Simulation summary

Within r2SCAN+rVV10, CuNa2CsBr4 (Cmcm) is found to have a ΔHf of -1.5 eV per atom. PtTl3K3O8 (R-3m) was studied in DFT (r2SCAN), where its number of electrons in occupied 3p states per K atom equals 5.9, its centroid of the occupied K 3p PDOS (E_VBM = 0) equals -12.65 eV, its number of electrons in occupied 6s states per Tl atom equals 0.9, its centroid of the occupied Tl 6s PDOS (E_VBM = 0) equals -5.31 eV, its number of electrons in occupied 6p states per Tl atom equals 0.7 and its centroid of the occupied Tl 6p PDOS (E_VBM = 0) equals -3.19 eV. Within r2SCAN+rVV10, La4N2Se3 (C2/m) is found to have a compression modulus of 51 GPa. Within r2SCAN+rVV10, Bi4PtNi (P2_1/c) is found to have a resistivity × MFP, worst axis of 27.9 ×10⁻¹⁶ Ω m². Within DFT (r2SCAN), NiCoY2 (P2_1/m) is found to have a net magnetic moment μ of 0.0 μB per atom. Within DFT (r2SCAN), HfTa6Mo2 (C2/m) is found to have a compression modulus of 197 GPa. Ti2Te3 (R-3) was studied in r2SCAN+rVV10, where its partial DOS of Ti 3d states at EF per eV and Ti atom equals 1.04, its partial DOS of Te 5s states at EF per eV and Te atom equals 0.004 and its partial DOS of Te 5p states at EF per eV and Te atom equals 0.086. Within DFT (r2SCAN), AlGa2Y2 (Immm) is found to have a magnetisation μ0M of 0.059 T and a spin polarisation at the Fermi level of 1 %. VSn2Ba3O9 (C2/m) was studied in r2SCAN+U, where its abs(m_spin) on V (SOC) equals 0.81 Bohr magnetons. Y8SiTe3Se3 (R-3m) was studied in r2SCAN+rVV10, where its mean Bader atomic volume of yttrium equals 19.7 Å^3, its mean Bader atomic volume of silicon equals 33.9 Å^3, its mean Bader atomic volume of tellurium equals 41.1 Å^3 and its mean Bader atomic volume of selenium equals 32.9 Å^3. Pb2In3SbS8 (R3m) was studied in r2SCAN+rVV10, where its shortest Sb–S distance equals 2.46 Å, its shortest In–S distance equals 2.54 Å and its shortest Pb–S distance equals 2.69 Å. Within DFT (r2SCAN), SrGa2Si2 (I4/mmm) is found to have a number of electrons in occupied 4s states per Ga atom of 1.3, a mean energy of the filled gallium 4s states measured from the Fermi level of -6.30 eV, a number of electrons in occupied 4p states per Ga atom of 2.2, a mean energy of the filled gallium 4p states measured from the Fermi level of -4.07 eV, a number of electrons in occupied 3p states per Si atom of 3.0 and a mean energy of the filled silicon 3p states measured from the Fermi level of -4.01 eV. Within DFT (r2SCAN), PtPdB (P2/m) is found to have an Im ε_inter at ħω = 3 eV of 11 and an Im ε_inter at ħω = 5 eV of 11. Within DFT (r2SCAN), TiPt5Sb (P4/mmm) is found to have a mean Bader atomic volume of titanium of 8.8 Å^3, a mean Bader atomic volume of platinum of 18.5 Å^3 and a mean Bader atomic volume of antimony of 17.7 Å^3. FrNiC2O6 (R-3) was studied in r2SCAN+U, where its magnetic moment on the nickel atom equals 1.57 Bohr magnetons and its magnetic moment on the oxygen atom equals -0.07 Bohr magnetons. Within DFT (r2SCAN), ZrHf2Sc3 (P2_1/m) is found to have a wavelength of the reflectance dip of 700 nm and a reflectance at the dip minimum of 50 %.